Formula & Case & Method & Remark & Shortest Ti-Cl bond distance [Å] & Longest Ti–Cl bond length [Å] & Ti(adsorbate)-Ru(surface) bond distance [Å] & Shortest adsorbate–surface Ti–Al distance [Å] & Longest Ti–Al bond length to the surface [Å] & z coordinate relative to the highest non-hydrogen atom of the slab without adsorbate [Å] \\
\hline
clean RuAl(110) slab & Ti atom (in Cl3Ti; bonded to 3 Cl, and to Ru and 2 Al of the surface) of reacted TiCl4 (split into Cl3Ti (on Al and Ru) and Cl (on Al and Ru)), coverage 1.00 per nm² & r²SCAN+rVV10 & other products may be lower & 2.35 & 2.38 & 2.14 & 3.09 & 3.14 & 2.0 \\